| crystal | system | method | remark | lower limit of log10 r_uptake(Mo(110)) − log10 r_uptake(SiO2) at 250 °C | lower limit of log10 r_uptake(Mo(110)) − log10 r_uptake(SiO2) at 400 °C | lower limit of log10 r_uptake(Mo(110)) − log10 r_uptake(SiO2) at 550 °C | upper limit of log10 of the uptake rate on Mo(110) over that on SiO2 at 250 °C | upper limit of log10 of the uptake rate on Mo(110) over that on SiO2 at 400 °C | upper limit of log10 of the uptake rate on Mo(110) over that on SiO2 at 550 °C |
|---|---|---|---|---|---|---|---|---|---|
| clean Mo(110) compared with amorphous SiO2 with an OH density of 4.1 nm⁻² | initial uptake of MoO2Br2 after the inhibitor acetylacetone (enol) (100 Pa; a layer with a one-molecule gap in each cell wherever it stays), p_precursor = 10 Pa | transition-state theory on r2SCAN+rVV10 (no better than guessing on published processes) | this method missed its lab check on sticking probabilities; first steps on ideal surfaces, not a film's selectivity; one patch of a glass that a learned potential made; the limits are for a further step that takes 1 s or no time; the slab has a lower form; this approach missed its lab check on selectivity; uptake on Mo(110) may be too high | 2.2 | 2.8 | 3.2 | 4.6 | 4.7 | 4.7 |